Computed values

Q: What does rev-vdW-DF2 give for the band of the skeletal bend at CH bonded to two C and Hf (mixed with the bend of CH bonded to two C and Hf; skeletal bend at Hf bonded to six C and two O; the highest in wavenumber of 3 such; one mode per cell) at the reacting site after the step O-H* + Hf(MeCp)2Me(OMe) → O-Hf(MeCp)Me(OMe)* + MeCpH on α-cristobalite SiO2(101) with 4.9 single silanols per nm² (1.6 nm² cell) (remark: not checked against measurements; the product may have lower forms)?
A: The infrared intensity I⊥ (per cell, field perpendicular to the surface plane) is 1.4 km/mol.

Task: estimate the rev-vdW-DF2 result for the band of the antisymmetric Hf-O stretch of O bonded to three Hf (mixed with the antisymmetric Hf-O stretch of O bonded to two Hf; skeletal bend at Hf bonded to seven O; one mode per cell) at the reacting site after the step HfCl3* → HfCl2* + Cl* (earlier: HfCl4 dissociates at its bond to Cl) on bare (-111) surface of monoclinic HfO2 (cell area 1.3 nm²) (remark: such values missed their lab check in r2SCAN+rVV10; the product may have lower forms; less sure, as it couples to atoms that were held).
Answer: harmonic vibrational wavenumber ν̃ 623 cm^-1

Task: estimate the RPBE at r2SCAN's lattice result for a C-on-Al substitution adjacent to a vacancy on the Al sublattice (CAl–VAl) in α-aluminum oxide (R-3c, #167) (charge +2, C1 but nearly C3 symmetry, local vibrational mode: the 3rd highest of 3, mostly of atoms other than the defect's C) (remark: its lab check passed, but had no case like this; the ground state's spin is unsure).
Answer: ω_harm 1078 cm^-1

Task: estimate the rev-vdW-DF2 result for complex of Ru_Mo and a nearby H adatom in unsupported monolayer 2H-MoS2 (remark: such values missed their lab check).
Answer: (+/0) charge transition level above the VBM 0.85 eV, donor ionization energy (+/0) 0.87 eV, defect level ε(+1/0) with respect to the vacuum level -5.31 eV, acceptor ionization energy (0/-) 1.61 eV, (0/-) charge transition level below the CBM 0.12 eV and defect level ε(0/-1) with respect to the vacuum level -4.55 eV

Q: What does ωB97M-V with measured sublimation enthalpies give for the reaction Cu(hfac)2(g) + SiH(CH3)3(g) → Cu(s) + Si(CH3)3(OC(CF3)(CHC(CF3)(O)))(g) + Hhfac(g) (Hhfac: hexafluoroacetylacetone (enol), hfac: hexafluoroacetylacetonate) (remark: this method missed its lab check)?
A: The reaction enthalpy at 298 K is -1.42 eV.

Q: What does r2SCAN give for an O atom (bonded to 3 Ga; 3.08 Å from the defect) at interstitial H (charge +1; as a hydroxyl; nearest metals Ga at 2.5 Å, Ga at 2.5 Å, Ga at 2.8 Å, Zn at 3.1 Å and Zn at 3.3 Å) in a-GaZnO (Ga:Zn = 5:1) (remark: such values missed their lab check; a learned potential made the glass)?
A: The ¹⁷O NMR quadrupolar coupling parameter C_Q is 5.14 MHz and the asymmetry parameter η of the electric field gradient tensor is 0.34.

Q: What does TASK on r2SCAN geometries give for InGaZnO4 (R3m) with Ti on 4% of the In sites (4.9×10²⁰ cm⁻³) (crystal with Ga and Zn in separate layers, periodic array of neutral dopants, at the undoped r2SCAN lattice, no spin-orbit coupling) (remark: the same calculation in HSE06 missed its lab check; dopant states pin the Fermi level, so the carrier count is an estimate)?
A: The m*_opt ∥ c (undoped host, rigid bands, same n) is 0.364 m₀ and the free-carrier optical mass for light polarized perpendicular to c (rigid-band host, equal electron concentration) is 0.356 m₀.

Q: What does DD-PBE0 on HSE06 geometries give for Ir on Al's site in wurtzite AlN (P63mc) (charge +1, spin 1/2, about C1 symmetry, nucleus: N with 3 Al at 1.87 to 1.92 Å and 1 Ir at 1.97 Å, 1.97 Å from the atom with the most spin)?
A: The isotropic hyperfine parameter A_iso of ¹⁴N is 9.86 MHz, the axial part b of the ¹⁴N hyperfine interaction (A∥ = a_iso + 2b) is 6.51 MHz and the N↑ − N↓ in the atom's Voronoi cell is 0.116 electrons.

Q: What does r2SCAN give for an In atom (with a share of the trapped electrons; neighbours O at 2.17, 2.21, 2.28, 2.29 and 2.33 Å; nearest metal In at 2.84 Å; 3.04 Å from the defect) at interstitial H (charge -1; as a hydroxyl; nearest metals Zn at 2.5 Å, In at 2.7 Å, In at 2.8 Å, In at 3.0 Å and Zn at 3.1 Å) in amorphous oxide with a metal composition of In:Ga:Zn = 2:1:2 (remark: not checked against measurements; a learned potential made the glass; metals trap two of the electrons, and in HSE06 such forms are almost never as stable as charge +1; includes a lasting rearrangement of the glass; without the cell's charged background, about 0.2 eV higher per unit of positive charge; with the core hole its sign may differ)?
A: The initial-state In 1s core-level shift (CLS) from the mean In binding energy in the defect-free film is 0.48 eV and the In 1s BE shift (initial state only, same atom, defective minus pristine) is 0.05 eV.

Q: What does LAK ΔSCF on r2SCAN geometries give for an In atom (neighbours O at 2.07, 2.07, 2.07 and 2.13 Å; nearest metal Zn at 3.22 Å; 2.13 Å from the defect) at an O vacancy (charge +2; the missing O was bonded to 2 In and 2 Zn; nearest metals In at 2.1 Å, In at 2.2 Å, Zn at 2.4 Å, Zn at 2.7 Å and Zn at 3.3 Å) in a-InZnO (In:Zn = 1:1) (remark: not checked against measurements; a learned potential made the glass; without the cell's charged background, about 0.2 eV higher per unit of positive charge)?
A: The In 3d binding energy relative to the average for indium in the defect-free film is 0.25 eV.

Task: estimate the HSE06 on r2SCAN geometries result for an In atom (bonded to 6 O; 2.54 Å from the defect) at interstitial H (charge -1; as a hydroxyl; nearest metals Zn at 2.4 Å, In at 2.4 Å, Zn at 2.4 Å, In at 2.5 Å and Zn at 2.9 Å) in amorphous oxide with a metal composition of In:Ga:Zn = 5:1:6 (remark: such values missed their lab check, which had only other elements; a learned potential made the glass; the structure isn't a minimum in HSE06; it may ionize in a larger cell; metals trap two of the electrons, and in HSE06 such forms are almost never as stable as charge +1).
Answer: QCC C_Q for In-115 201 MHz

Task: estimate the r2SCAN+rVV10 result for the reaction Nb-O + NH3 → Nb-NH2 + H-O of one molecule with one Nb-O bond in vitreous Nb2O5 (one site picked for a low-lying product, d(Nb–O) = 1.86 Å, ∠Nb–O–Nb = 110°, attacked Nb bound to 5 O, leaving O to 2 Nb) (remark: a learned potential made the glass).
Answer: computed electronic gap of the cell at k = 0 before the gas molecule enters 3.09 eV and computed Γ-point band gap of the supercell in the pre-reaction complex 3.02 eV

Q: What does r2SCAN on HSE06 geometries give for a Cl-on-C substitution adjacent to a Ga-on-Si substitution (ClC–GaSi) in 4H-silicon carbide (P63mc, #186) (4H polytype, charge -1, spin 1/2, on the hexagonal site of C and the hexagonal site of Si, about C1 symmetry, nucleus: Si with 4 C at 1.89 Å and 1 Si at 2.63 Å, 2.63 Å from the atom with the most spin)?
A: The N↑ − N↓ in the atom's Voronoi cell is 0.058 electrons.

Task: estimate the HSE06 result for polar Pca2₁ ZrO2 with cation-site Y and anion-site H fractions of 6.25% and 3.12% respectively (mechanically free, single Zr30Y2O62H2 SQS, monodomain, long axis as 1, polarization as 3, sign of P taken from the fluorite reference) (remark: not checked against measurements).
Answer: piezoelectric modulus e33 -1.26 C/m², piezoelectric modulus e31 -1.75 C/m², piezoelectric modulus e32 -1.68 C/m², piezoelectric modulus e15 -0.27 C/m² and piezoelectric modulus e24 0.60 C/m²

Task: estimate the DD-PBE0 on HSE06 geometries result for Ga on Mg's site next to Ti on Mg's site in MgO (Fm-3m) (charge -1, spin 1, about C2v symmetry, nucleus: O with 5 Mg at 2.05 to 2.15 Å and 1 Ga at 2.18 Å, 4.56 Å from the atom with the most spin, mean of 2 alike).
Answer: ¹⁷O isotropic hyperfine coupling constant 6.04 MHz, uniaxial hyperfine constant b of the oxygen-17 nucleus (A∥ = a + 2b) 0.54 MHz, e²qQ/h for ¹⁷O -0.76 MHz and N↑ − N↓ in the atom's Voronoi cell -0.008 electrons

Task: estimate the ωB97X-D3(BJ) result for the gas-phase oxygen transfer Rh(acac)(cod) + N2O → RhO(acac)(cod) + N2 (acac: acetylacetonate, cod: 1,5-cyclooctadiene).
Answer: entropy change of the reaction at 298 K and 1 bar 35.4 J/(mol K) and ZPE correction to ΔH_rxn -10.9 kJ mol⁻¹

Task: estimate the BEEF-vdW on rescaled rev-vdW-DF2 geometries result for outward diffusion of H at the TiN(100) surface (most weakly bound atom of a 9.8 atoms/nm² H adlayer (7 per cell), the rest remaining adsorbed, from its most stable site at a depth of 2.15–4.3 Å to its most stable subsurface site within 2.15 Å of the surface) (remark: not checked against measurements).
Answer: overall activation energy (no ZPE) 0.43 eV

Task: estimate the LAK on r2SCAN geometries result for Hf-doped MgZnO2 (Pmc2₁), 6.25% Hf_Mg, 1.3×10²¹ cm⁻³ (long-range-ordered alloy, regularly spaced neutral dopants, constrained to the pristine r2SCAN cell, no SO coupling) (remark: not checked against measurements).
Answer: change in VBM energy due to doping, with the host atom cores as reference -0.077 eV, unfolded weight at the valence band edge Ev 89 %, Hf contribution to the valence band maximum 0.2 %, doping-induced conduction band edge shift (aligned at the host cores) -0.134 eV, unfolded weight at the conduction band edge Ec 99 % and proportion of the CBM wavefunction residing on Hf 2.3 %

Task: estimate the HSE06 result for Ce at the Ge position in α-quartz GeO$_{2}$ (remark: not checked against measurements).
Answer: lowest stable defect charge state -1 e

Q: What does r2SCAN+rVV10 give for the reaction N-H* + Ga(NMe2)3 → N-Ga(NMe2)2* + HNMe2 (first ligand exchange) on β-Si3N4(0001) with 6.0 NH2 and 6.0 NH per nm² (1.50 nm² cell)?
A: The ZPVE correction to ΔE‡ referenced to the adsorbed reactants is -0.11 eV, the zero-point correction to ETS − E(separated reactants) is -0.06 eV, the ΔZPE of adsorption prior to reaction is 0.05 eV and the vibrational zero-point energy of the separated products relative to the separated reactants is 0.01 eV.

Task: estimate the harmonic transition-state theory on rev-vdW-DF2 result for the surface reaction AlCl3* → AlCl2* + Cl* over Al3Sc(111) (Al/Sc termination) at an acac coverage of 2.5 per nm² (2.03 nm² cell, acac: acetylacetonate) (remark: this method missed its lab check on clean surfaces' barriers; the layer rearranges into a higher form than its reference, and a lower one may exist; the barrier may be too high, as the path starts above the reactants' lowest state; may be too fast, as any rise to the separated fragments isn't counted).
Answer: log10 of the forward rate constant in s⁻¹ at 200 °C 6.0, log10 of the forward rate constant in s⁻¹ at 300 °C 7.1 and log10 of the forward rate constant in s⁻¹ at 400 °C 7.9

Q: What does r2SCAN give for a Li-on-Ga substitution adjacent to a Sc-on-Ga substitution (LiGa–ScGa) in wurtzite gallium nitride (charge -2, Cs symmetry, local vibrational mode: the 2nd highest of 9, mostly of atoms other than the defect's Li) (remark: may lie within the host's longitudinal optical band)?
A: The harmonic wavenumber shift Δν for ¹⁵N-for-¹⁴N substitution at one nitrogen atom 2.03 Å from the defect's lithium is -6.7 cm^-1.

Task: estimate the harmonic transition-state theory on r2SCAN+rVV10//rev-vdW-DF2 result for the reaction Ni(Me-amd)2* → Ni(Me-amd)* + Me-amd* on Al/Ni-terminated NiAl(110) precovered with 5.5 C2H5 per nm² (1.64 nm² cell, Me-amd: N,N'-dimethylacetamidinate) (remark: the same calculation in rev-vdW-DF2 missed its lab check on clean surfaces' barriers; the barrier may be far too high, as the path may not begin at the reactant's lowest pose; counts from the reactant's rearranged layer; the top may be too high, as its layer is in a higher form than the reactant's; the search may have missed a lower arrangement of the layer; the barrier may be far too high, as the top wasn't joined to the reactant; getting through the layer probably has a higher barrier; no saddle, as the path falls straight to the products; may be too fast, as any rise to the separated fragments isn't counted).
Answer: log10 of the reactive sticking probability at 300 °C, assuming no blocking by the layer -8.8

Q: What does rev-vdW-DF2 give for an ordered monolayer of the alcohol C8H18O (R-OH → RO* + H*, R = octyl, H* on a surface anion) on bare hexagonal La2O3(0001) (remark: this kind of calculation missed its lab check; at one density or more, includes a rearrangement of the surface)?
A: The grafting density σ with minimum energy per molecule (σ = 2.99, 3.74 or 4.99) is 3.74 molecules/nm².

Q: What does r2SCAN give for an O-on-Sb substitution (OSb) in zinc-blende aluminum antimonide (net charge +1, off-centre O in the optimised geometry)?
A: The smallest eigenvalue of the on-site force-constant matrix of O is 2.8 eV/Å², the intermediate principal on-site spring constant k_mid of oxygen is 6.4 eV/Å² and the on-site force constant of O along the stiffest direction is 32.9 eV/Å².

Task: estimate the r2SCAN result for an additional platinum atom in the amorphous W64B20N16 matrix (atom relaxed after insertion at the largest voids, unweighted mean over sites) (remark: a learned potential made the glass).
Answer: q_Bader(Pt) at the lowest-barrier saddle point -1.00 e, V_Bader(Pt) at the lowest-barrier saddle point 18.9 Å³, Pt magmom at the transition state of the easiest hop 0 μB and dNN(Pt) at the saddle point of the lowest-barrier hop 2.14 angstrom

Task: estimate the r2SCAN ΔSCF on r2SCAN+rVV10 geometries result for an F atom (bonded to C; F-C 1.35 Å; one of 4 alike) of intact adsorbed hexafluorobutadiene on bare Rh(111) (coverage 1.01 per nm²) (remark: not checked against measurements).
Answer: EB(F 1s) plus adsorbate-free surface work function, minus EB of F bonded to C in gaseous C4F6 (F–C 1.31 Å) -4.27 eV, initial-state part of the F 1s shift (relative to F bonded to C in gaseous C4F6, F-C 1.31 Å, after adding the adsorbate-free surface's work function) -1.49 eV and final-state (screening) part of the F 1s shift (relative to F bonded to C in gaseous C4F6, F-C 1.31 Å, after adding the adsorbate-free surface's work function) -2.78 eV

Q: What does ωB97M-V/SMD//B3LYP-D4 give for the first-formed intermediate in the aqueous reaction of H3PO4 with the SiO2 model cluster SiF3-OSi(OH)3 that cleaves the silicon–oxygen bond (6 further explicit waters, etchant at 1 mol/L, associative path; at this point: adduct)?
A: The Wiberg bond index of the Si–O bond to the leaving group is 0.70, the central Si atomic charge (IAO) is 2.02 e and the IAO-derived partial atomic charge on the O being displaced is -1.03 e.

Task: estimate the harmonic transition-state theory on optB88-vdW//rev-vdW-DF2 result for the reaction TaCp(CO)2* → TaCp(CO)* + CO* on N-terminated ε-TaN(10-11) (remark: the same calculation in rev-vdW-DF2 missed its lab check on barriers; a pose with a barely broken bond is lower).
Answer: log10 of the forward rate constant in s⁻¹ at 200 °C 12.4, log10 of the forward rate constant in s⁻¹ at 300 °C 12.4 and log10 of the forward rate constant in s⁻¹ at 400 °C 12.5

Task: estimate the ωB97M-V//ωB97X-D3(BJ) result for the gas-phase reaction MoCp2 + SiH3NHSiH3 → MoH(N(SiH3)2)Cp2 (second reactant: a molecular model of an imide bridge; surface modeled: silicon nitride) (remark: not checked against measurements).
Answer: ΔH‡(298 K) relative to separated reactants on the singlet surface 49.8 kJ mol⁻¹

Task: estimate the r2SCAN on r2SCAN+rVV10 geometries result for a surface Ru atom (bonded to 9 Ru, and to 2 C and Ru of the adsorbate; 0.1 Å above the adsorbate-free surface's top heavy atom) beside intact adsorbed (benzene)(1,3-cyclohexadiene)ruthenium on clean (0001) surface of ruthenium (0.99 nm⁻² coverage) (remark: partly dissociated, with a bond stretched by over 18%).
Answer: net Bader charge of the ruthenium atom in the ground state 0.08 e and QTAIM charge of Ru in the presence of the core hole, including the hole's charge -0.21 e

Task: estimate the r2SCAN+rVV10 result for an MFM capacitor at 0 V (ferroelectric: Pca21 Hf0.5Zr0.5O2 (001), both electrodes: Ni (001)) (4 cation planes thick, ordered alloy, fcc Ni strained to fit the film, abrupt single-domain model, polarization relative to cubic fluorite, at the interface P points toward) (remark: not checked against measurements).
Answer: number of contacts per unit area between film Zr and electrode Ni atoms 20.8 per nm², smallest interatomic separation between film-side Zr and electrode-side Ni 2.55 angstrom and avg. contact length, film Zr to electrode Ni 3.12 angstrom